DFT results

r2SCAN with HSE06 band edges gives S on the Zn site in ZnSc2S4 [#227] (optimal growth conditions for forming the defect) (remark: further charges may be stable) a defect formation energy of the +2 charge state for E_F at the valence band edge of 1.25 eV, a defect formation energy of the +1 charge state for E_F at the valence band edge of 1.43 eV and a defect formation energy of the 0 charge state for E_F at the valence band edge of 1.85 eV.
r2SCAN with HSE06 band edges predicts that a H interstitial defect in AlVO4 (aluminum vanadate) [#2] (optimal growth conditions for forming the defect) has a defect formation energy of the +1 charge state for E_F at the valence band edge of -2.18 eV, a defect formation energy of the 0 charge state for E_F at the valence band edge of 1.08 eV and a defect formation energy of the -1 charge state for E_F at the valence band edge of 6.45 eV.
r2SCAN with HSE06 band edges predicts that substitutional Cr on the Zn site in CdZn4Se5 [#160] (Wyck. 3a, frac. coords. 0 0 0.8, most defect-favoring growth limit) (remark: further charges may be stable) has a defect formation energy of the +2 charge state for E_F at the valence band edge of 0.65 eV, a defect formation energy of the +1 charge state for E_F at the valence band edge of 0.26 eV, a defect formation energy of the 0 charge state for E_F at the valence band edge of 0.80 eV and a defect formation energy of the -1 charge state for E_F at the valence band edge of 2.53 eV.
r2SCAN with HSE06 band edges gives substitutional Nd on the Na site in Rb2NaAl6F21 [#5] (optimal growth conditions for forming the defect) (remark: further charges may be stable; By its imaginary polar vibration the perfect crystal would distort at 0 K, and these numbers are for the undistorted form) a defect formation energy of the +2 charge state for E_F at the valence band edge of -12.18 eV, a defect formation energy of the +1 charge state for E_F at the valence band edge of -4.38 eV and a defect formation energy of the 0 charge state for E_F at the valence band edge of 5.12 eV.
r2SCAN+rVV10 with HSE06 band edges predicts that a vacant Ge site in BaGe2As2 [#105] (Wyck. 4e, frac. coords 0.16 0.5 0.61, defect's lowest-energy growth limit) has a defect formation energy of the +2 charge state for E_F at the valence band edge of 1.65 eV, a defect formation energy of the +1 charge state for E_F at the valence band edge of 1.48 eV, a defect formation energy of the 0 charge state for E_F at the valence band edge of 1.32 eV, a defect formation energy of the -2 charge state for E_F at the valence band edge of 2.90 eV and a defect formation energy of the -4 charge state for E_F at the valence band edge of 4.23 eV.
r2SCAN with HSE06 band edges gives substitutional Mg on the Al site in GaAl3N4 [#8] (Wyck. 2a, frac. coords. 0.75 0 0.08, most defect-favoring growth limit) (remark: further charges may be stable) a defect formation energy of the 0 charge state for E_F at the valence band edge of 2.13 eV and a defect formation energy of the -1 charge state for E_F at the valence band edge of 2.99 eV.
r2SCAN with HSE06 band edges gives Sb on Ge's site in ilmenite-type ZnGeO3 [R-3] (in the growth that favours it most) (remark: further charges may be stable) a defect formation energy of the +1 charge state for E_F at the valence band edge of -2.62 eV and a defect formation energy of the -1 charge state for E_F at the valence band edge of 6.58 eV.
r2SCAN with HSE06 band edges gives substitutional Li on the Mg site in normal spinel magnesium indium sulfide (optimal growth conditions for forming the defect) (remark: further charges may be stable) a defect formation energy of the +3 charge state for E_F at the valence band edge of -1.09 eV, a defect formation energy of the +1 charge state for E_F at the valence band edge of 0.91 eV and a defect formation energy of the -1 charge state for E_F at the valence band edge of 1.63 eV.
r2SCAN with HSE06 band edges predicts that a vacant Cu site in CuBS2 [#122] (optimal growth conditions for forming the defect) has a defect formation energy of the 0 charge state for E_F at the valence band edge of 0.79 eV and a defect formation energy of the -1 charge state for E_F at the valence band edge of 0.92 eV.
r2SCAN+rVV10 with HSE06 band edges gives substitutional N on the Se site in Ge8Se7S [#2] (2i site, fractional coordinates 0.39, 0.41, 0.65, growth regime where this defect forms most readily) (remark: further charges may be stable) a defect formation energy of the +1 charge state for E_F at the valence band edge of 2.51 eV, a defect formation energy of the 0 charge state for E_F at the valence band edge of 2.33 eV and a defect formation energy of the -1 charge state for E_F at the valence band edge of 2.48 eV.
r2SCAN with HSE06 band edges predicts that substitutional Mg on the Cu site in BaCu4S3 [#63] (at (0, 0.5, 0.13), Wyckoff 8f, defect E_form minimized over allowed chemical potentials) (remark: The perfect crystal gains by a distortion that a defect or a carrier set off in another calculation, so it is probably unstable at 0 K, and these numbers are for the undistorted form) has a defect formation energy of the +1 charge state for E_F at the valence band edge of 0.27 eV and a defect formation energy of the 0 charge state for E_F at the valence band edge of 1.14 eV.
r2SCAN+rVV10 with HSE06 band edges gives substitutional Mg on the Al site in Sr3AlAs3 [#64] (optimal growth conditions for forming the defect) (remark: further charges may be stable) a defect formation energy of the 0 charge state for E_F at the valence band edge of 0.91 eV and a defect formation energy of the -1 charge state for E_F at the valence band edge of 1.13 eV.
r2SCAN with HSE06 band edges gives substitutional Zr on the La site in SrLa2S2F4 [#139] (optimal growth conditions for forming the defect) (remark: further charges may be stable) a defect formation energy of the +1 charge state for E_F at the valence band edge of -1.25 eV and a defect formation energy of the 0 charge state for E_F at the valence band edge of 0.91 eV.
r2SCAN+rVV10 with HSE06 band edges predicts that H vacancy in CaHAsO4·H2O [Pbcn] (site 8d at 0.19 0.24 0.31, in the growth that favours it most) has a defect formation energy of the +1 charge state for E_F at the valence band edge of 0.44 eV, a defect formation energy of the 0 charge state for E_F at the valence band edge of 2.04 eV and a defect formation energy of the -1 charge state for E_F at the valence band edge of 4.12 eV.
r2SCAN+rVV10 with HSE06 band edges gives substitutional N on the S site in Cs3Pr2PmS6 [#12] (8j site at (0.23, 0.34, 0.69), most favorable growth conditions for the defect) (remark: further charges may be stable) a defect formation energy of the +3 charge state for E_F at the valence band edge of 0.19 eV, a defect formation energy of the +2 charge state for E_F at the valence band edge of 0.12 eV, a defect formation energy of the +1 charge state for E_F at the valence band edge of 1.15 eV, a defect formation energy of the 0 charge state for E_F at the valence band edge of 2.25 eV and a defect formation energy of the -1 charge state for E_F at the valence band edge of 3.22 eV.
r2SCAN with HSE06 band edges gives a vacant N site in Ti3O3N2 [#8] (2a site at x = 0.82, y = 0, z = 0.06, in equilibrium with the competing phases the host would decompose into) (remark: further charges may be stable) a defect formation energy of the +3 charge state for E_F at the valence band edge of -4.58 eV and a defect formation energy of the +2 charge state for E_F at the valence band edge of -1.73 eV.
r2SCAN+rVV10 with HSE06 band edges gives substitutional Tb on the K site in CsKZrS3 [#15] (optimal growth conditions for forming the defect) (remark: further charges may be stable) a defect formation energy of the +2 charge state for E_F at the valence band edge of -2.53 eV and a defect formation energy of the +1 charge state for E_F at the valence band edge of -0.57 eV.
r2SCAN with HSE06 band edges predicts that substitutional F on the Se site in bytízite (Cu3SbSe3) (8d site (0.16, 0.06, 0.84), growth conditions most favorable to the defect) has a defect formation energy of the +1 charge state for E_F at the valence band edge of 0.77 eV and a defect formation energy of the -1 charge state for E_F at the valence band edge of 2.18 eV.
r2SCAN+rVV10 with HSE06 band edges gives substitutional O on the S site in AuPS4 [#2] (2i site, fractional coordinates 0.19, 0.77, 0.48, growth regime where this defect forms most readily) a defect formation energy of the 0 charge state for E_F at the valence band edge of 0.99 eV, a defect formation energy of the -1 charge state for E_F at the valence band edge of 2.84 eV and a defect formation energy of the -2 charge state for E_F at the valence band edge of 4.90 eV.
r2SCAN+rVV10 with HSE06 band edges predicts that Te on the Zn site in Cd4ZnTe5 [#160] (optimal growth conditions for forming the defect) has a defect formation energy of the +2 charge state for E_F at the valence band edge of 0.68 eV, a defect formation energy of the +1 charge state for E_F at the valence band edge of 0.71 eV, a defect formation energy of the 0 charge state for E_F at the valence band edge of 1.00 eV, a defect formation energy of the -1 charge state for E_F at the valence band edge of 2.25 eV and a defect formation energy of the -2 charge state for E_F at the valence band edge of 3.61 eV.
r2SCAN with HSE06 band edges predicts that N on the S site in Hf2N2S [#164] (optimal growth conditions for forming the defect) has a defect formation energy of the 0 charge state for E_F at the valence band edge of 3.16 eV and a defect formation energy of the -1 charge state for E_F at the valence band edge of 3.17 eV.
r2SCAN with HSE06 band edges predicts that Ag on the Bi site in beta-silver bismuth selenide (optimal growth conditions for forming the defect) (remark: further charges may be stable) has a defect formation energy of the 0 charge state for E_F at the valence band edge of 1.05 eV, a defect formation energy of the -1 charge state for E_F at the valence band edge of 1.05 eV and a defect formation energy of the -2 charge state for E_F at the valence band edge of 1.05 eV.
r2SCAN with HSE06 band edges gives substitutional N on the P site in Cu4SnP10 [#160] (Wyckoff site 9b, x = 0.16, y = 0.84, z = 0.83, growth conditions minimizing the defect formation energy) a defect formation energy of the +2 charge state for E_F at the valence band edge of 2.06 eV, a defect formation energy of the +1 charge state for E_F at the valence band edge of 1.75 eV and a defect formation energy of the 0 charge state for E_F at the valence band edge of 1.63 eV.
r2SCAN with HSE06 band edges gives Mg on Al's site in InAlN2 [Pmc21] (in equilibrium with the phases into which the crystal would decompose) (remark: further charges may be stable) a defect formation energy of the 0 charge state for E_F at the valence band edge of 1.79 eV and a defect formation energy of the -1 charge state for E_F at the valence band edge of 2.21 eV.